Simulation summary

According to DFT (r2SCAN), a (101)-oriented tetragonal Zr2Sn surface in I4/mcm, tetragonal (6.6 Å film) has a work function φ of 3.54 eV. According to hybrid DFT (HSE06), a (010)-oriented monoclinic GaAlAsSb surface in Cm, monoclinic (13.3 Å film) has a work function φ of 4.53 eV. According to r2SCAN+rVV10, a (11-20)-oriented rhombohedral Ba2IrNiZn6 surface in R-3m, rhombohedral (6.6 Å film) has a work function φ of 3.37 eV. At the DFT (r2SCAN) level, the (100) surface of MgCoGe in P4/nmm (5.8 Å film) shows a work function φ of 4.21 eV. At the DFT (r2SCAN) level, a (10-10)-oriented hexagonal Hf3Rh2NiGa3 surface in P-62m, hexagonal (18.4 Å film) shows a work function φ of 4.04 eV. At the optB88-vdW level, a (110)-oriented tetragonal RuRh4Al5 surface in P4/mmm, tetragonal (4.2 Å film) shows a work function φ of 4.96 eV. At the DFT (LDA) level, a (10-11)-oriented trigonal MgIn6Sn2 surface in P-3m1, trigonal (8.2 Å film) shows a work function φ of 3.99 eV. At the HISS level, the (110) surface of PtIn5 in I4/mcm (10.5 Å film) shows a work function φ of 4.11 eV. At the r2SCAN+rVV10 level, a (10-10)-oriented hexagonal Ti2Al surface in P63/mmc, hexagonal (7.8 Å film) shows a work function φ of 4.04 eV. At the DFT-PBEsol level, a (100) thin film of Zr3Ta2C5 (about 14 Å thick ({211} on the underlying cubic axes), with Cr for the outermost Ta) shows a work function φ of 5.07 eV. According to DFT (r2SCAN), the (11-20) surface of SnHgS2 in P-3m1 (10.9 Å film) has a work function φ of 4.61 eV. According to DFT (r2SCAN), the (010) surface of Ba2SrTaO6 in C2/m (12.1 Å film) has a work function φ of 5.35 eV. According to hybrid DFT (HSE06), a (110)-oriented cubic Rb2LaOsO6 surface in Fm-3m, cubic (9.0 Å film) has a work function φ of 3.70 eV. According to DFT-PBEsol, a (001)-oriented monoclinic Fe2Co3Pt4 surface in C2/m, monoclinic (15.0 Å film) has a work function φ of 4.64 eV. At the r2SCAN+SOC level, a (010)-oriented orthorhombic SnSi3C surface in Imm2, orthorhombic (7.5 Å film) shows a work function φ of 4.72 eV. At the vdW-DF2 level, a (111)-oriented cubic Mg2Rh6C surface in Fm-3m, cubic (13.6 Å film) shows a work function φ of 5.02 eV. At the DFT-PBEsol level, a (110)-oriented orthorhombic BaVS3 surface in C2221, orthorhombic (17.2 Å film) shows a work function φ of 3.45 eV. According to vdW-DF-C09, the (311) surface of Pd in Fm-3m (10.5 Å film) has a work function φ of 4.98 eV. When Pd (Fm-3m) is measured, the work function is 5.12 eV (given as minus the chemical potential of the bulk metal). According to SOGGA, a (111)-oriented cubic Sc6Ga2N surface in Fm-3m, cubic (5.0 Å film) has a work function φ of 3.88 eV. At the DFT-PBEsol level, a (100)-oriented tetragonal In4SbTe3 surface in I4/mmm, tetragonal (12.3 Å film) shows a work function φ of 4.43 eV. At the rVV10 level, an ultrathin sheet of trigonal PoBiBr in P3m1, trigonal (3 layers) (remark: doubtful: the k-mesh, or the interpolation on it, may be too coarse) shows a work function φ of 3.91 eV. According to DFT (r2SCAN), a (110)-oriented Heusler YAu2In surface in Fm-3m, cubic (9.7 Å film) has a work function φ of 3.89 eV. At the r2SCAN+rVV10 level, a (101)-oriented tetragonal Ti2Cr surface in I4/mmm, tetragonal (8.7 Å film) shows a work function φ of 3.59 eV. At the DFT (r2SCAN) level, a (0001)-oriented hexagonal RhZn2Ga surface in P63/mmc, hexagonal (4.0 Å film) (remark: doubtful) shows a work function φ of 4.11 eV.